Simulation summary

Be-substituted wurtzite ZnO (8.33% cation-site substitution), 0 GPa, one Zn44Be4O48 quasirandom supercell, spatially uniform +P to −P switching through P6_3/mmc by PBEsol (remark: not checked against measurements) → ferroelectric switching barrier 148.8 meV per formula unit, energy of the polarization-reversed state with respect to the starting state, for a fixed dopant arrangement 0.0 meV per formula unit, spontaneous polarization P_s (half the switched charge along c) 88.1 μC/cm2